DFT results

Task: estimate the MACE-MPA-0 (machine-learned potential) result for the (001) surface of Co2NiCu2 (Immm) (18.6 Å film).
Answer: surface energy 2.79 J/m²

Task: estimate the PET-OMAD-S (machine-learned potential) result for PdTe₂ (palladium ditelluride) (Pa-3, #205).
Answer: formation energy -0.30 eV per atom
When PdTe2 (P-3m1) is measured, the formation enthalpy is -75.75 kJ/mol (298.15 K, solution calorimetry).

Q: What does SCAN give for Al substituting for Ge (Al_Ge) (site 4 of 7) in Ge₇Si₃ (Cm, #8) (1 in 21)?
A: The calculated gap between filled and empty levels is 0.000 eV.

Q: What does DFT (LDA) give for Al substituting for Cu in Ni2Cu2N (P4/mmm) (25% Al)?
A: The density of states within about 0.4 eV of the Fermi level is 0.454 states/eV per atom.

Q: What does DFT-PBEsol give for the (110) surface of PbCl₂ (lead(II) chloride) (Fm-3m, #225) (7.3 Å film)?
A: The surface energy is 0.23 J/m².

Q: What does PBE+D3(BJ) give for MoSTe (Cm, #8)?
A: The volume is 21.0 Å³ per atom.

Q: What does r²SCAN+rVV10 give for the (11-20) surface of CoPtSi4 (R-3m) (3.9 Å film)?
A: The work function is 4.80 eV.

Task: estimate the PBEsol+D3(BJ) result for the (11-20) surface of MgCdZn2O4 (P3m1) (5.0 Å film).
Answer: ionization potential 5.72 eV

Q: What does DFT-PBE give for the (100) surface of Ca₂MgPtPd (Imm2, #44) (8.7 Å film)?
A: The density of states within about 0.2 eV of the Fermi level is 0.489 states/eV per atom.

Q: What does DFT-PBE give for Cu₃TaSeS₃ (R3m, #160)?
A: The volume is 22.0 Å³ per atom.

Task: estimate the DFT-r2SCAN result for HPbOBr (Pnma, #62).
Answer: volume 19.2 Å³ per atom

Q: What does DFT-r2SCAN give for the (001) surface of Ti2NbN3 (I4/mmm) (6.4 Å film)?
A: The calculated band gap is 0.00 eV.

Task: estimate the DFT-PBEsol result for the (111) surface of L12 Fe₃Ge (6.2 Å film).
Answer: surface energy 1.86 J/m²

Q: What does SCAN give for a neutral vacant Ti site (Va_Ti) (14-fold site) in Ti₆GaBSb (P-6, #174) (27-atom cell, from the pure elements) (remark: doubtful: it includes the strain energy of another functional's geometry)?
A: The formation energy is 3.72 eV.

Q: What does PET-OMAD-S (machine-learned potential) give for the (11-20) surface of AlGaO3 (R3c) (9.8 Å film)?
A: The surface energy is 1.74 J/m².

Q: What does DFT-PBEsol give for SnGeO₄ (I-4m2, #119)?
A: The volume is 12.2 Å³ per atom.

Q: What does DFT-PBEsol give for a neutral vacant Pt site (Va_Pt) in HfPtSi₂ (Pmn2₁, #31) (32-atom cell)?
A: The density of states within about 0.4 eV of the Fermi level is 0.352 states/eV per atom.

Q: What does DFT (LDA) give for MoVS4 (Pmma)?
A: The formation energy is -1.12 eV per atom.

Task: estimate the DFT-PBEsol result for a neutral vacant Y site (Va_Y) in cubic Laves phase yttrium dialuminide (24-atom cell).
Answer: density of states within about 0.4 eV of the Fermi level 0.465 states/eV per atom

Q: What does RPBE+D3 give for a freestanding sheet of CuSnO₂ (P4mm, #99) (3 layers)?
A: The work function is 4.98 eV.

Task: estimate the DFT-PBEsol result for a neutral vacant Si site (Va_Si) in SnSiO₄ (C222₁, #20) (24-atom cell).
Answer: net spin moment of the cell 4 μB and largest spin moment on one atom 1.065 μB

Q: What does DFT-PBE give for B2 ruthenium aluminide (remark: doubtful: it includes the strain energy of another functional's geometry)?
A: The formation energy is -0.62 eV per atom.
As measured, RuAl (Pm-3m) has a formation enthalpy of -120 kJ/mol.

Q: What does PBE+D3(BJ) give for Mg2Cl3Br (P-6m2)?
A: The mean electronic relative permittivity is 2.822, the long-wavelength refractive index (mean over directions) is 1.680 and the birefringence (extraordinary less ordinary index) is 0.089.

Task: estimate the MACE-MPA-0 (machine-learned potential) result for the (11-20) surface of Li2TaNbO6 (R-3) (5.2 Å film) (remark: doubtful: the cells may differ in a second way, such as a distortion that only some of them made, so their differences needn't come from the stated change).
Answer: surface energy 0.71 J/m²